DFT results

| crystal | space group | case | method | formation energy [eV per atom] | expt. |
|---|---|---|---|---|---|
| GaNi₂Ge | Pmm2, no. 25 | spin-unpolarized | r2SCAN | -0.29 | - |
| delafossite CuYO₂ | R3̄m, no. 166 | - | r2SCAN+U | -2.67 | - |
| YCoC | P4/mmm | - | r2SCAN | -0.30 | - |
| Bi₂AlCs₃ | P2₁/c, no. 14 | - | r2SCAN+rVV10 | -0.49 | - |
| Ti4Si2N7 | P-3m1 | - | PBEsol | -1.57 | - |
| CoCaB₄ | Cmmm, no. 65 | - | LDA | -0.43 | - |
| PtB | P6₃/mmc, no. 194 | - | r2SCAN | 0.07 | - |
| SnO2 | Pnma | - | HSE06 | -1.60 | SnO2 (tetragonal, P42/mnm): formation enthalpy = -577.6 kJ/mol (298.15 K) |
| Nb₂Ta₄Ba₅CsO₁₈ | P6̄m2, no. 187 | - | r2SCAN | -3.04 | - |
| KLaCd2Te2S2 | R-3m | - | r2SCAN+rVV10 | -1.33 | - |
| Mg₄Ag₃Li₅Ge₄Te₁₆ | P4̄, no. 81 | - | r2SCAN | -0.58 | - |
| CdMg₂As₂ | Ibca, no. 73 | - | r2SCAN | -0.58 | - |
| V₂TiCrRbO₈ | Cm, no. 8 | - | r2SCAN+U | -2.63 | - |
| CrF₂ | P2₁/c, no. 14 | - | r2SCAN+U | -2.69 | formation enthalpy = -778 kJ/mol (298 K) |
| Mo₂SiP | P6̄m2, no. 187 | - | r2SCAN | -0.51 | - |
| Al₃PdO₆H₂ | P3̄m1, no. 164 | - | r2SCAN | -2.38 | - |
| Li4Ag2PoTe2 | P-3m1 | - | r2SCAN+D4 | -0.74 | - |
| AlHgSbTe | Pmm2, no. 25 | - | r2SCAN | -0.21 | - |
| SnIn₂Te₂Se₂ | P3̄m1, no. 164 | - | r2SCAN+rVV10 | -0.45 | - |
| Al₁₁Mn₁₃Cu₄Te₃₂ | P3m1, no. 156 | - | r2SCAN+rVV10 | -0.45 | - |
| Li3YSb2 | P-3m1 | - | r2SCAN+rVV10 | -0.97 | - |
| Al₃Mg₄ScB₁₆ | P6/mmm, no. 191 | - | r2SCAN | -0.28 | - |
| Be₂TaC₂ | P3̄m1, no. 164 | - | r2SCAN | -0.38 | - |
| monoclinic Nb₂CuO₆ | - | - | r2SCAN+U | -2.52 | - |
| MgBa₃Te₂S₃ | P6̄2m, no. 189 | - | r2SCAN+rVV10 | -1.92 | - |
| TiSiTe | P4/nmm | - | optB86b-vdW | -0.64 | - |
| In₂PdIr | P4/mmm, no. 123 | - | r2SCAN+rVV10 | -0.38 | - |
| MoSrO₃ | Pm3̄m, no. 221 | - | LDA | -2.80 | formation enthalpy = -306 kcal/mol (298 K) |
| Ge₂O₃Se | C2, no. 5 | - | r2SCAN+rVV10 | -1.34 | - |
| Zn₅(NO₃)₂(OH)₈·2H₂O | C2/m, no. 12 | - | r2SCAN+rVV10 | -1.12 | - |
| CuMgVO₅H | P2₁2₁2₁, no. 19 | - | r2SCAN | -2.00 | - |
| Be2Si2C3 | I-4m2 | - | r2SCAN | -0.11 | - |